- Al$_3$Co$_2$Rh (Cmmm): r2SCAN+rVV10 formation energy -0.72 eV per atom
- YAl (Pm-3m): GAM formation energy -0.30 eV per atom
- Pt2RhAuZn2 (I4/mmm): HISS (remark: doubtful: it relaxed to a cell whose proportions differ from the given one's by over 8%) calculated band gap 0.00 eV
- AgGa$_2$Ge (P4/mmm), in the unit cell of MgGa$_2$Ge: HSE06 hybrid DFT density of states within about 0.2 eV of the Fermi level 0.327 states/eV per atom